DFT results

Ca3 La12 N15 Ni5 [P2] was studied in DFT-r2SCAN, where its mass per unit volume equals 6.29 g cm⁻³, its E_hull (compound itself excluded from the hull) equals 23 meV per atom, its cohesive energy per atom equals 5.47 eV/atom and its electronic DOS g(EF) equals 0.28 per eV per atom. Within DFT-HSE06, Ba1 In1 O6 Pr1 Ti1 [Pc] (remark: 4f levels left out) is found to have a calculated VBM–CBM gap of 4.8 eV. Within DFT-r2SCAN, CaAgCuCl4 [P21] is found to have a total magnetic moment per atom of 0.0 Bohr magnetons per atom. Bi8 Cs10 Cu4 S19 [R3m] was studied in r2SCANh, where its ΔHf equals -0.8 eV/atom. Within r2SCAN+U, Ni3 O5 Zr1 [P4/mmm] is found to have a ΔHf of -1.7 eV/atom. half-Heusler TiPtGe [F-43m] was studied in DFT-r2SCAN, where its mean atomic volume equals 18 Å³/atom. Ge1 Se6 Si2 [P21/c] was studied in r2SCAN+rVV10, where its mass per unit volume equals 4.12 g cm⁻³, its E_hull (compound itself excluded from the hull) equals 3 meV per atom and its cohesive energy per atom equals 3.76 eV/atom. BeMo2O4 [Fd-3m] was studied in r2SCAN+U, where its mass per unit volume equals 5.82 g cm⁻³. Ba1 In2 Pt5 [Pna21] was studied in DFT-r2SCAN, where its mean atomic volume equals 21 Å³/atom. InAsSe3 [Pnma] was studied in r2SCAN+rVV10, where its ΔHf equals -0.3 eV/atom. Within DFT-r2SCAN, Ga5 W2 [P4/mbm] (treated as non-magnetic) is found to have a mass per unit volume of 10.68 g cm⁻³, a cohesive energy per atom of 4.26 eV/atom and an electronic DOS g(EF) of 0.402 per eV per atom. Within DFT-r2SCAN, Ba2 Cu2 Se3 [C2] is found to have a ΔHf of -1.4 eV/atom. Mn3 Zn1 [Pmmn] was studied in DFT-r2SCAN, where its ΔHf equals -0.1 eV/atom. Cu4SnTe4 [P-1] was studied in r2SCAN+rVV10, where its ΔHf equals -0.1 eV/atom. Within r2SCANh, Cr1 F5 Na3 [Cm] is found to have a ΔHf of -2.9 eV/atom. Ag3InHfO5 [Cmc21] was studied in DFT-r2SCAN, where its ΔHf equals -1.6 eV/atom.